Computed values

compound & theory & work function variability [meV] & mean value of the surface stress [N/m] \\
\hline
AuCu (B$_2$) with Cu richness of 0 & DFT (PBE) & 76 & -0.224 \\